First-principles data

1. Be3RuTi4 (Im-3m): PBEsol density ρ 5.100 g/cm3, mean NN distance 2.566 Å, cell length a 5.926 Å, average distance between Be and its 8 nearest neighbours 2.566 Å, average distance between Ru and its 8 nearest neighbours 2.566 Å
2. BaSr3Ca4Sn4 (Pm): HSE06 density ρ 3.974 g/cm3, mean NN distance 3.317 Å, cell length a 8.578 Å, cell parameter along the b axis 5.208 Å, cell length c 9.685 Å, cell angle beta (conventional cell) 90.31 degrees
3. AuCu5 (P-62m): r²SCAN density ρ 11.34 g/cm3, mean NN distance 2.574 Å, cell length a 4.524 Å, cell length c 4.254 Å, mean distance between the copper site and the 12 closest atoms 2.606 Å
4. Pb3HgS2Se2 (R3m): HSE06 density ρ 8.108 g/cm3, mean NN distance 2.872 Å, cell length a 4.231 Å, cell length c 41.39 Å, mean distance between the mercury site and the 6 closest atoms 2.881 Å
5. NaLi3Sn2O6 (P1): r²SCAN density ρ 4.182 g/cm3, mean NN distance 1.971 Å, cell length a 5.751 Å, cell parameter along the b axis 5.852 Å, cell length c 5.952 Å, average distance between Na and its 5 nearest neighbours 2.316 Å
6. Ba2TiMnO6 (Fm-3m): r²SCAN (remark: not the ground state) density ρ 6.409 g/cm3, mean NN distance 2.120 Å, cell length a 7.887 Å, mean distance between the titanium site and the 6 closest atoms 1.998 Å
7. In2O3 (C2/m): r²SCAN density ρ 6.986 g/cm3, mean NN distance 2.087 Å, cell length a 12.12 Å, cell parameter along the b axis 3.305 Å, cell length c 6.864 Å, cell angle beta (conventional cell) 106.3 degrees; vs measured: In2O3 (cubic bixbyite, Ia-3): density 7.1 g/cm³
8. AlSiS3 (C2/m): rVV10 density ρ 2.389 g/cm3, mean NN distance 2.230 Å, cell length a 13.23 Å, cell parameter along the b axis 3.440 Å, cell length c 9.307 Å, cell angle beta (conventional cell) 97.14 degrees
9. Nb2Mo3Al (R-3m): r²SCAN density ρ 8.306 g/cm3, mean NN distance 2.731 Å, cell length a 5.135 Å, cell length c 13.15 Å, mean distance between the molybdenum site and the 6 closest atoms 2.594 Å
10. CrMo2Co6Zn3 (Cmmm): r²SCAN density ρ 9.385 g/cm3, mean NN distance 2.481 Å, cell length a 3.735 Å, cell parameter along the b axis 11.22 Å, cell length c 6.699 Å, mean distance between the cobalt site and the 12 closest atoms 2.555 Å
11. PdAgC4N4 (Cmcm): r²SCAN+D3(BJ) density ρ 3.027 g/cm3, mean NN distance 1.334 Å, cell length a 10.48 Å, mean distance between the palladium site and the 4 closest atoms 1.980 Å
12. Cs2Au6Se3S (Cm): PBEsol density ρ 8.081 g/cm3, mean NN distance 2.603 Å, cell length a 15.15 Å, cell parameter along the b axis 6.138 Å, cell length c 10.61 Å, cell angle beta (conventional cell) 134.4 degrees
13. Mg3Sc4Cu (P4/mmm): r²SCAN density ρ 3.014 g/cm3, mean NN distance 3.019 Å, cell length a 3.316 Å, cell length c 15.85 Å, mean distance between the copper site and the 8 closest atoms 2.801 Å
14. Na4SiCN4 (C2/m): r²SCAN density ρ 2.185 g/cm3, mean NN distance 1.804 Å, cell length a 11.41 Å, cell parameter along the b axis 5.028 Å, cell length c 5.002 Å, cell angle beta (conventional cell) 95.11 degrees
15. BAl3P2Sb2 (Cm): r²SCAN density ρ 3.736 g/cm3, mean NN distance 2.311 Å, cell length a 13.23 Å, cell parameter along the b axis 3.919 Å, cell length c 6.913 Å, cell angle beta (conventional cell) 99.78 degrees
16. Yb6NbO12 (R-3): r²SCAN density ρ 8.988 g/cm3, mean NN distance 2.094 Å, cell length a 9.604 Å